DFT results

Crystal; Space group; System; Theory; Remark; Result
BaGaGeH; Cm, #8; at a (11-20) biaxial strain of +4.5%; PBE; -; calculated gap between the highest occupied and lowest unoccupied levels 0.000 eV
HfVO4; P2_1, #4; -; PBE0; -; "calculated gap between the highest occupied and lowest unoccupied levels 2.997 eV; largest single-site spin moment (m_max) 0.821 Bohr magnetons"
SnSb2Te4; R-3m, #166; neutral tin interstitial (Sn_i), 28-atom supercell; PBEsol; -; calculated gap between the highest occupied and lowest unoccupied levels 0.000 eV
Al4SbAs3; P-43m, #215; neutral antimony vacancy (V_Sb), 32-atom supercell; PBEsol0; -; calculated gap between the highest occupied and lowest unoccupied levels 0.000 eV
TaNbP2; Imm2, #44; silicon at the phosphorus position (Si_P) (next to 4 Nb and 2 Ta), on 1 of 18 sublattice sites; PBE; -; calculated gap between the highest occupied and lowest unoccupied levels 0.000 eV
BiSbSeTe2; Pm, #6; -; LDA; -; calculated gap between the highest occupied and lowest unoccupied levels 0.088 eV
SnSi2Ge3; P1; neutral Ge-on-Sn antisite (site 2 of 2), 24-atom cell; PBEsol; -; calculated gap between the highest occupied and lowest unoccupied levels 0.000 eV
SnSSe; P3m1, #156; phosphorus at the sulfur position (P_S) (site 2 of 3), on 1 of 12 sublattice sites; HSE06+D3(BJ); -; calculated gap between the highest occupied and lowest unoccupied levels 0.018 eV
PtO; P4_2/mmc, #131; -; SCAN; -; calculated gap between the highest occupied and lowest unoccupied levels 0.000 eV
CdHg3Te4; Pmm2, #25; gallium at the mercury position (Ga_Hg) (site 1 of 4), on 1 of 12 sublattice sites; PBE+D3; -; calculated gap between the highest occupied and lowest unoccupied levels 0.000 eV
PNbS4; I-4, #82; molybdenum at the niobium position (Mo_Nb), on 1 of 8 sublattice sites; PBE; doubtful: the moment doesn't fit the electron count, so bands are partly filled on this k-mesh; calculated gap between the highest occupied and lowest unoccupied levels 0.000 eV
GeSi7; P-4m2, #115; phosphorus at the silicon position (P_Si) (site 4 of 4), (001)-oriented, in-plane biaxial strain of -3%, 1 of 28 sites doped; PBEsol; -; calculated gap between the highest occupied and lowest unoccupied levels 0.000 eV
In3GaP2As2; R3m, #160; -; PBE; -; calculated gap between the highest occupied and lowest unoccupied levels 0.000 eV
Si2GeSn; P-4m2, #115; -; PBE; -; calculated gap between the highest occupied and lowest unoccupied levels 0.108 eV
InGaAsSb; P3m1; -; HSE06; doubtful: the step to a band edge, which was taken from another method's bands, may not hold here; calculated gap between the highest occupied and lowest unoccupied levels 0.000 eV
In2Ga4As5Sb; P3m1, #156; neutral arsenic vacancy (V_As) (site 1 of 5), 36-atom supercell; PBE+D3(BJ); -; calculated gap between the highest occupied and lowest unoccupied levels 0.000 eV
CrSiTe3; R-3, #148; iodine at the tellurium position (I_Te), on 1 of 18 sublattice sites; PBE+D3(BJ); doubtful: the moment doesn't fit the electron count, so bands are partly filled on this k-mesh; calculated gap between the highest occupied and lowest unoccupied levels 0.000 eV
MgGeBr6; -; Fe substituting for Ge in a sheet, 1 in 4; revPBE; -; calculated gap between the highest occupied and lowest unoccupied levels 0.000 eV
InN; F-43m, #216; neutral copper interstitial (Cu_i), 32-atom supercell; WC; -; calculated gap between the highest occupied and lowest unoccupied levels 0.000 eV
Al2SbBi; P-4m2; neutral Bi vacancy, 32-atom cell; RPBE; -; calculated gap between the highest occupied and lowest unoccupied levels 0.000 eV
rock-salt SnTe; Fm-3m; -; PBEsol; -; calculated gap between the highest occupied and lowest unoccupied levels 0.021 eV
CdZn7S8; P3m1, #156; phosphorus at the sulfur position (P_S) (site 3 of 8), P doping level: 12.5%; HSE06+D3(BJ); -; calculated gap between the highest occupied and lowest unoccupied levels 0.000 eV
stannite Cu2HgSiTe4; I-42m, #121; indium at the mercury position (In_Hg), on 1 of 4 sublattice sites; AM05; -; calculated gap between the highest occupied and lowest unoccupied levels 0.000 eV